At the transition-state theory on r²SCAN+rVV10 level, the reaction Ta(NMe2)5 → C10H29N5Ta* + H* (by C-H scission; Ta(NMe2)5 = pentakis(dimethylamido)tantalum) at a full inhibitor layer of butanethiol (bound by BuSH → C4H9S* + ½ H2; 5.7 per nm²), less one molecule per cell, on clean Ru(0001) (1.57 nm² cell, gas at 10 Pa) (remark: not checked against measurements; from a constrained structure, not a true saddle; the final products' energy is unknown; with estimated vibrations) shows a log10 of the net rate per site in s⁻¹, ignoring competing reactions (150 °C) of -46.5, a log10 of the net rate per site in s⁻¹, ignoring competing reactions (250 °C) of -38.8 and a log10 of the net rate per site in s⁻¹, ignoring competing reactions (350 °C) of -33.6.

According to LAK on r²SCAN geometries, an In atom (neighbours O at 2.06, 2.09, 2.11 and 2.17 Å; nearest metal Zn at 2.98 Å; 2.07 Å from the defect) at an O vacancy (charge +1; the missing O was bonded to 3 In and 1 Ga; nearest metals In at 2.1 Å, In at 2.2 Å, In at 2.3 Å, Ga at 2.3 Å and Ga at 3.3 Å) in amorphous InGaZnO₄ (a-InGaZnO₄) (remark: not checked against measurements; a learned potential made the glass; it may ionize in a larger cell; the isotropic part lacks core polarization; this form is never the stable one in HSE06) has an isotropic ¹¹⁵In hyperfine coupling of 805 MHz, a principal ¹¹⁵In hyperfine value (smallest in size) of 767 MHz, a principal ¹¹⁵In hyperfine value (middle in size) of 770 MHz and a principal ¹¹⁵In hyperfine value (largest in size) of 877 MHz.

According to PBE0-D3(BJ) on r²SCAN+rVV10 geometries, one H2 molecule in amorphous sp²-bonded BN (at one cell's bottleneck, in a ring of 7 B and 7 N atoms, centred 2 Å from the nearest atom of the undisturbed glass, closest contact H to N 1.93 Å) (remark: not checked against measurements; the glass is a bond-switching model; for the intact gas, which may also react with the glass) has a barrier to permeation (highest point of the easiest path through the glass, relative to the free gas) of 1.38 eV and a barrier to diffusion (highest point of the easiest path through the glass, relative to the lowest site) of 1.57 eV.

At the detailed balance with unit sticking on r²SCAN+rVV10//rev-vdW-DF2 level, SiH3OCH(CH2N(CH3)2)(CH3) adsorbed on Ni/Si-terminated NiSi(010) (axes b < a < c) (remark: the same calculation in rev-vdW-DF2 missed its lab check on binding energies) shows a log10 of the desorption rate constant in s⁻¹ (200 °C) of -1.6, a log10 of the desorption rate constant in s⁻¹ (300 °C) of 2.1 and a log10 of the desorption rate constant in s⁻¹ (400 °C) of 4.7.

According to r²SCAN+rVV10, Pca21-phase Hf₀.₅Zr₀.₅O₂ with Mo on 12.5% and vacancies on 6.25% of the cation sites, the vacancies compensating the dopant charge (stress-free, one quasi-random Zr14Hf12Mo4O64 cell) (remark: not checked against measurements) has a mean optical permittivity of 5.08.

According to rev-vdW-DF2, SiCl4 adsorbed on Si-terminated NiSi2(111) has a zero-point energy change on adsorption of 0.02 eV, a net Bader charge on the adsorbate of -0.04 e, a work function change on adsorption (one adsorbate per 1.15 nm²) of -0.10 eV and a highest harmonic wavenumber of the adsorbate of 594 cm-1.

At the r²SCAN level, a Ga atom (bonded to 5 O; to 4 O without the defect; 3.36 Å from the defect) at an O vacancy holding one H (charge -1; as H on metal; the missing O was bonded to 2 In, 1 Ga and 1 Zn; nearest metals In at 1.8 Å, In at 1.9 Å, In at 2.7 Å, In at 3.3 Å and Ga at 3.6 Å) in amorphous multicomponent oxide with In, Ga and Zn cations in a mole ratio of 5:1:3 (remark: such values missed their lab check; a learned potential made the glass; it may ionize in a larger cell; metals trap two of the electrons, and in HSE06 such forms are almost never as stable as charge +1) shows a quadrupole coupling C_Q of ⁷¹Ga of 11.2 MHz and a field-gradient asymmetry η of 0.89.

At the optB86b-vdW on r²SCAN geometries level, aluminum vacancy diffusion in Ti₂AlN (P6₃/mmc) (self-diffusion) (remark: the same calculation in r2SCAN missed its lab check; diffusion in real samples may be far faster) shows an activation energy of diffusion with equilibrium vacancies (against bulk Al) of 3.85 eV.

At the PBEsol (partly with r²SCAN force constants) + T-matrix and Boltzmann transport level, the point defect Liᵢ in wurtzite ZnO (charge +1, no free-carrier scattering, 1e20 defects/cm³, 300 K, relaxation-time approximation) (remark: the same calculation in r2SCAN missed its lab check on dopants that give free carriers; the defect's scattering is probably a little low) shows a phonon frequency (below which 50% of the heat is carried) of 1.8 THz and a phonon mean free path (below which 50% of the heat is carried) of 160 nm.

At the PBE0-D3(BJ)//ωB97X-D3(BJ) level, electron-impact polar dissociation of In(SH) gas to SH⁻ + In⁺ (remark: not checked against measurements) shows a thermochemical threshold energy at 0 K of 6.83 eV.

At the r²SCAN+rVV10 level, wurtzite Al0.75Sc0.25N with B on 8.33% of the cation sites ((0001) film at +1% biaxial strain, one quasi-random Al32Sc12B4N48 cell) (remark: not checked against measurements) shows a lattice constant a of 3.238 Å and a lattice constant c of 4.905 Å.

According to r²SCAN ΔSCF on r²SCAN+rVV10 geometries, a surface Ir atom (bonded to 9 Ir, and to Cl of the adsorbate; 1.2 Å below the adsorbate-free surface's top heavy atom; one of 3 alike) beside reacted TaCl5 (split into Cl4Ta (on Ir and O) and Cl (on Ir)) on Ir(111) slab with a p(2×2) array of O adatoms in threefold fcc positions (¼ monolayer) (coverage 0.98 per nm²) (remark: its lab check passed, but had no case like this; other products may be lower) has a core-level Ir 4f7/2 binding energy (from the Fermi level, calibrated to one measured line) of 60.52 eV, a core-level Ir 4f7/2 binding-energy shift (relative to the substrate's own line) of -0.29 eV, an initial-state part of the Ir 4f7/2 shift (relative to the substrate's own line) of -0.34 eV and a final-state (screening) part of the Ir 4f7/2 shift (relative to the substrate's own line) of 0.05 eV.

At the HSE06 on r²SCAN+rVV10 geometries level, Er-doped, O-deficient tetragonal ZrO₂ (P42/nmc) with Er on 6.25% of cation sites and compensating vacancies on 1.56% of O sites (clamped to the polar phase's (111) plane at +2% biaxial strain, in its own lowest orientation, one quasi-random Zr30Er2O63 cell) (remark: not checked against measurements; the tetragonal cell is distorted, and is tetragonal only on average; 4f levels left out) shows a calculated band gap (counting any defect levels) of 5.60 eV.

At the r²SCAN+rVV10 level, wurtzite AlN with Y on 41.7% of the cation sites (stress-free, one quasi-random Al28Y20N48 cell) shows a static permittivity perpendicular to c (at fixed strain) of 11.11 and a static permittivity along c (at fixed strain) of 14.44.

According to HSE06-D3(BJ)//r²SCAN+rVV10, an inhibitor layer of 3-hexyne (bound by hexyne + H* → C6H11*) on amorphous HfO2 with 6.7 OH per nm² (1.19 nm² cell) (remark: r2SCAN+rVV10 missed its lab check on layers' densities and losses; one patch of a glass that a learned potential made; this layer may not form) has a reaction energy per added molecule (from 0 to 0.8 per nm²) of -2.01 eV, a reaction energy per added molecule (from 0.8 to 1.7 per nm²) of -1.97 eV, a reaction energy per added molecule (from 1.7 to 2.5 per nm²) of -1.81 eV and a reaction energy per added molecule (from 2.5 to 3.3 per nm²) of -1.24 eV.

At the PBE0-D3(BJ) on r²SCAN+rVV10 geometries level, the reaction Si-C + HF → Si-F + H-C of one molecule with one Si-C bond in amorphous SiBCN network in which 8% of the atoms are hydrogen (simulation cell Si₂₈B₂₄N₅₄C₈H₁₀) (lowest found in a search over such bonds) (remark: the same calculation in r2SCAN+rVV10 missed its lab check on reaction energies; the glass is a bond-switching model; this glass's gap and easiest reactions may be those of defects; the attacked bond doesn't fully break) shows a reaction energy (from the free gas and the empty glass, negative if favourable) of -3.47 eV.

According to r²SCAN+rVV10//rev-vdW-DF2, C2* decomposition to 2 C* over TaSi₂(101̄2) with Si termination (remark: the same calculation in rev-vdW-DF2 missed its lab check; the saddle has no imaginary mode on a rigid slab) has an activation barrier from the adsorbed reactant of 1.25 eV.

At the B2GP-PLYP-D3(BJ)//ωB97X-D3(BJ) level, the reaction Al(SiH₃)Cl₂(g) + e⁻ → AlCl₂⁺(g) + SiH₃(g) + 2e⁻ (remark: not checked against measurements) shows a thermochemical threshold energy at 0 K of 10.79 eV.

At the ωB97X-D3(BJ) level, an intermediate of the gas-phase reaction Si(OCH3)3(CH2CH2CH3) + cyclo[OSiH2OSiH2OSiH2] → Si(OCH3)2(CH2CH2CH3)(OSiH2OSiH2OSiH2OCH3) (singlet, with both the old and the new bonds; second reactant: a molecular model of a siloxane ring of three Si; surface modeled: silica) shows a Si-O distance (longer bond that the reaction forms) of 1.98 Å and a Si-O Mayer bond order (longer bond that the reaction forms) of 0.46.

According to CCSD(T)//ωB97X-D3(BJ), the gas-phase ion-pair dissociation e⁻ + Zr(O)H → ZrH⁺ + O⁻ + e⁻ (remark: not checked against measurements; some of this molecule's thresholds have a large triples correction) has a thermochemical threshold energy at 0 K of 13.34 eV.

According to scalar-relativistic r²SCAN, the I–Au pair (neutral atoms, isolated) (lowest electronic state found, the interaction energy over the bare nuclei's repulsion) (remark: not checked against measurements) has a screening function (0.4 Å apart) of 0.0591, a screening function (0.45 Å apart) of 0.0465, a screening function (0.5 Å apart) of 0.0374, a screening function (0.6 Å apart) of 0.0252, a screening function (0.7 Å apart) of 0.0170 and a screening function (0.8 Å apart) of 0.0117.

According to scalar-relativistic MP2, the Te–Hf pair (neutral atoms, isolated) (lowest electronic state found, relative to the separate atoms) (remark: not checked against measurements; lacks spin-orbit coupling, which matters here) has an interaction energy (1.1 Å apart) of 188.6 eV, an interaction energy (1.2 Å apart) of 124.3 eV, an interaction energy (1.3 Å apart) of 82.09 eV, an interaction energy (1.4 Å apart) of 54.54 eV, an interaction energy (1.5 Å apart) of 36.34 eV and an interaction energy (1.6 Å apart) of 23.37 eV.

According to optB88-vdW//rev-vdW-DF2, the reaction 4 Rh(s) + Si2H6(g) → 2 Rh2Si(s) + 3 H2(g) (remark: not checked against measurements) has an electronic reaction energy of -4.33 eV, a reaction free energy with each gas at 1 bar (200 °C) of -5.35 eV, a reaction free energy with each gas at 1 bar (300 °C) of -5.54 eV and a reaction free energy with each gas at 1 bar (400 °C) of -5.74 eV.

At the transition-state theory on rev-vdW-DF2//r²SCAN+rVV10 level, (benzene)(1,3-cyclohexadiene)ruthenium adsorbed on clean Pt(111) (1.07 nm² cell, gas at 10 Pa) (remark: this method missed its lab check on desorption; a lower, reacted state exists; its electronic state is in doubt) shows a log10 of the equilibrium fractional coverage by the intact molecule, ignoring reactions (250 °C) of -1.7.